DFT results

| formula | system | method | remark | Fermi level position above the CBM (pristine host, same electron density, compensating jellium) [eV] |
|---|---|---|---|---|
| SnO2 (P42/mnm) with I on 2.08% of the O sites (1.1×10²¹ cm⁻³) | periodic array of neutral dopants, at the undoped r2SCAN lattice, site symmetry m, no spin-orbit coupling | HSE06 on r2SCAN geometries | not checked against measurements; another form is close in energy, and other methods may prefer it | 1.356 |